Simulation summary

Pd4Al7Co in Fd-3m (far pair) was studied in MACE-MPA-0 (machine-learned potential), where its interaction energy of the pair (negative for attraction) equals -0.009 eV.

Within PBEsol, Nb$_{8}$MoRh$_{7}$ in Cmmm, orthorhombic (dopants far apart) (remark: doubtful) is found to have an interaction energy of the pair (negative for attraction) of -0.416 eV.

La$_{3}$Pd$_{3}$Ag$_{3}$Al$_{5}$Ga in P1, triclinic (middle dopant–dopant configuration) was studied in HISS (remark: doubtful: it includes the strain energy of another functional's geometry), where its interaction energy of the pair (negative for attraction) equals -0.047 eV.

Mg$_{6}$W$_{3}$O$_{14}$N in P1, triclinic (dopants far apart) was studied in PET-OMat-S (machine-learned potential), where its interaction energy of the pair (negative for attraction) equals 0.340 eV.

Within vdW-DF-cx, Sr4Zn3SF13 in Pm (close pair) (remark: doubtful: it includes the strain energy of another functional's geometry) is found to have an interaction energy of the pair (negative for attraction) of -0.953 eV.

Within AM05, Sc$_{2}$Mo$_{2}$Cr$_{7}$Co in P2$_{1}$, monoclinic (middle dopant–dopant configuration) (remark: doubtful: it includes the strain energy of another functional's geometry) is found to have an interaction energy of the pair (negative for attraction) of -0.153 eV.

Within r2SCAN, Li18Th9As16Se2 in C2/m (middle pair) (remark: doubtful) is found to have an interaction energy of the pair (negative for attraction) of 0.093 eV.

Hf$_{15}$B$_{3}$C$_{2}$N$_{10}$ in Cm, monoclinic (dopants far apart) was studied in rev-vdW-DF2 (remark: doubtful: it includes the strain energy of another functional's geometry), where its interaction energy of the pair (negative for attraction) equals 0.018 eV.

Within MS0, In$_{4}$Ga$_{4}$Te$_{7}$I in Imma, orthorhombic (dopants far apart) (remark: doubtful: it includes the strain energy of another functional's geometry) is found to have an interaction energy of the pair (negative for attraction) of 0.415 eV.

Cu$_{4}$Zn$_{2}$Sn$_{2}$CSe$_{7}$ in Cm, monoclinic (dopants far apart) was studied in r2SCAN+D3(BJ) (remark: doubtful), where its interaction energy of the pair (negative for attraction) equals -0.103 eV.

Within PET-MAD-S 1.6 (machine-learned potential), Hg$_{13}$Bi$_{2}$Se$_{9}$Te$_{6}$ in P1, triclinic (dopants far apart) is found to have an interaction energy of the pair (negative for attraction) of 0.285 eV.

Within PBEsol, CdIn7P4As3Sb in P1 (close pair) (remark: doubtful: the cells may differ in a second way, such as a distortion that only some of them made, so their differences needn't come from the stated change) is found to have an interaction energy of the pair (negative for attraction) of 0.302 eV.